Simulation summary

We ran r²SCAN+rVV10 on ZnGeP₂(110) [I4̄2d] deposited on CaF₂(110) [Fm3̄m] and found that its work of separation is 0.71 J/m², its shortest distance across is 1.92 Å and its interface dipole is 2.25 eV.

When HgI2 on GaS is calculated with r²SCAN+rVV10 with HSE06 band edges (remark: this method failed a lab check: barrier for holes), the hole barrier from the lower sheet into the upper is -0.336 eV.